We ran DD-RSH-CAM on Re on Al's site in InAl3As4 (space group P-43m) (an ordered alloy) and found that its distance from the Re atom to its nearest neighbour, As (charge +2) is 2.41 Å, its displacement of the Re atom from the lattice site (charge +2) is 0.02 Å, its distance from the Re atom to its nearest neighbour, As (charge +1) is 2.41 Å, its displacement of the Re atom from the lattice site (charge +1) is 0.01 Å, its distance from the Re atom to its nearest neighbour, As (charge 0) is 2.41 Å and its displacement of the Re atom from the lattice site (charge 0) is 0.01 Å.